{"formula": "Th2Ge", "sg": "I4/mcm, No. 140", "xc": "DFT-r2SCAN", "theoretical energy gap [eV]": 0.00}
{"formula": "double perovskite TaDySr2O6", "xc": "r2SCANh", "remark": "4f levels left out", "theoretical energy gap [eV]": 5.29}